Si, Sb_Si–C_Si center, charge 0, spin 1/2, about C3v symmetry, nucleus: Si with 4 Si at 2.34 to 2.36 Å, 6.38 Å from the atom with the most spin, mean of 3 alike by r2SCAN on HSE06 geometries → integrated spin magnetization in the atom's Voronoi volume 0.015 electrons